Computed values

| Compound | Space group | System | Method | Result |
|---|---|---|---|---|
| C1 Ge1 Si2 | P-4m2, tetragonal | at a pressure of 2.5 GPa | MS-PBEl | density of states within about 0.2 eV of the Fermi level 0.149 states/eV per atom |
| Ge1 Hf2 O8 Zr1 | I-42m, tetragonal | - | GGA-PBEsol | computed smallest direct gap 4.351 eV |
| CaPb3F8 | Pm-3m | - | optPBE-vdW | hole mass (harmonic mean over directions) 2.549 m_e; shear modulus (Hill average) 25.26 GPa; Young's modulus (Hill average) 67.73 GPa; highest zone-centre vibration of the computed cell 338.8 cm⁻¹; energy of mixing from CaF2 and PbF2 in the Fm-3m structure 13.34 meV/atom; Poisson's ratio (Hill average) 0.341 |
| B4 Nb1 Ta2 | Immm, orthorhombic | - | r²SCAN | density 11.41 g/cm³; mean distance to the nearest neighbour 2.068 Å; lattice constant a 3.137 Å; lattice constant b 3.296 Å; lattice constant c 14.02 Å; mean distance from the Nb site to its 12 nearest neighbours 2.465 Å |